α-Cu2V2O7(0 1 0) surface, 5.1 Å thick film by HISS (remark: not the ground state; doubtful: it includes the strain energy of another functional's geometry) → surface energy 0.40 J/m2
AgTl2CrCl6 (C2/m), In substituting for Tl, 1 in 8 by vdW-DF2 → total spin magnetic moment of the cell 12 μ_B, maximum local spin moment 2.814 μ_B
AlB2-type ScB2 by vdW-DF3-opt1 → density of states N(E) averaged over approximately EF ± 0.4 eV 0.301 states/eV per atom
Sc2AgGa (Fm-3m, No. 225), point defect Sc_Ga×, 32 atoms per supercell, pure elements as reference by PET-OMAD-S (machine-learned potential) → defect formation energy 2.14 eV
RuIr(0 0 1) surface (Pmma, No. 51), 4.7 Å thick film by DFT-r2SCAN (remark: doubtful) → density of states N(E) averaged over approximately EF ± 0.2 eV 1.047 states/eV per atom
Al2C (P63/mmc), Hg substituting for Al, 1 in 36 by r²SCAN+SOC → density of states N(E) averaged over approximately EF ± 0.4 eV 0.083 states/eV per atom
Pd12AgSn3 (P4/mmm, No. 123), point defect In_Sn (site 1 of 2), substitution level 1/6 by optPBE-vdW → density of states N(E) averaged over approximately EF ± 0.4 eV 0.734 states/eV per atom
TiMnO4 (P2_1/c, No. 14), point defect V_Ti×, 36-atom supercell by DFT-r2SCAN → average displacement of first-nearest-neighbor atoms away from the defect site 0.150 Å, largest atomic shift in the host crystal 0.246 Å